First-principles data

bulk Cu (Fm-3m), etch reaction Cu(s) + 2 HCl(g) + 2 N2H4(g) → CuCl2(N2H4)2(g) + H2(g) by rev-vdW-DF2//r2SCAN+rVV10 (remark: only r2SCAN+rVV10 has a lab check's verdict) → overall reaction energy, normalised to the number of atoms removed -0.91 eV
(10-14)-oriented NiCl2 surface, reaction Ni* + 2 Cl* + 2 SMe2(g) → Ni vacancy + NiCl2(SMe2)2(g) at a top Ni atom (originally bonded to 5 Cl), A = 1.44 nm² per surface cell by HSE06-D3(BJ)//r2SCAN+rVV10 (remark: not checked against measurements; another spin state is close in energy) → overall reaction energy, normalised to the number of atoms removed 1.10 eV
fluorinated (110) surface of rutile SnO2 bearing 9.3 F atoms per nm², reaction Sn* + 4 F* + 4 SiCl4(g) → Sn vacancy + SnCl4(g) + 4 SiFCl3(g) at a top Sn atom (originally bonded to 5 O and 1 F), A = 1.29 nm² per surface cell by r2SCAN+rVV10 (remark: this method missed its lab check on which materials etch; sensitive to the slab's thickness; the last uptake includes an O atom's return to its site) → overall reaction energy, normalised to the number of atoms removed 2.32 eV
bulk SrF2 (Fm-3m), etch reaction SrF2(s) + 2 H(Me2amd)(g) → Sr(Me2amd)2(g) + 2 HF(g) (Me2amd = N,N'-dimethylacetamidinate) by rev-vdW-DF2//r2SCAN+rVV10 (remark: only r2SCAN+rVV10 has a lab check's verdict) → overall reaction energy, normalised to the number of atoms removed 5.10 eV